La2Ni7 [P63/mmc] by r2SCAN => intraband plasma frequency 2.17 eV, root-mean-square Fermi velocity 2.01 ×10⁵ m/s, λ × ρ0 23.4 ×10⁻¹⁶ Ω m², smallest principal plasma frequency 1.55 eV, maximum plasma energy ħω_p 2.42 eV, ρ0λ along the best axis 19.0 ×10⁻¹⁶ Ω m²
YCoBC [No. 129] by r2SCAN => product of resistivity and electron mean free path along the least favourable axis 54.9 ×10⁻¹⁶ Ω m²
ZrRuAl3 [No. 221] by r2SCAN => magnitude of e²qQ/h at the Ru site 37.4 MHz, highest nuclear quadrupole resonance frequency of ruthenium 11.2 MHz
Ti5Al2Sn [No. 139] by r2SCAN => Sn 5p orbital occupancy per atom 3.2, tin 5p band centre (filled states only, Fermi level at zero) -3.16 eV
Rb2KYbF6 [No. 14] by r2SCAN => formation energy -3.5 eV/atom
C9H14CuF3O3S [No. 2] by r2SCAN+rVV10 shifted to the HSE06 gap => index of refraction at 27° to the a-axis for a wavelength of 589 nm 1.58, n (λ = 589 nm, E at 30° to b) 1.61, n(589 nm) at 33° from c 1.64
CaAu4Zn2Al [No. 166] by r2SCAN => V/N 18 A^3/atom
Gd2TiO5 [Pnma] by r2SCAN => formation energy -3.6 eV/atom